{"formula": "Ti2W2Co2NiPt", "sg": "Cmmm", "case": "(001)-plane biaxial strain: -1%", "xc": "vdW-DF-cx", "density of states within about 0.2 eV of the Fermi energy [states/eV per atom]": 0.963}
{"formula": "Ca3Mg2Ge4", "sg": "C2/m", "xc": "SevenNet-0 (machine-learned potential)", "mean atomic volume [Å3/atom]": 23.7}
{"formula": "Ge2ZnO3", "sg": "P2_1/m", "xc": "LAK", "hole eff. mass (directional harmonic avg.) [m_0]": 0.932}
{"formula": "Al6Se5S", "sg": "P3m1", "xc": "N12-SX", "theoretical VBM–CBM gap [eV]": 1.92}